* V5Si3N (P63/mcm), (11-21) surface: r²SCAN E_surf 2.46 J/m^2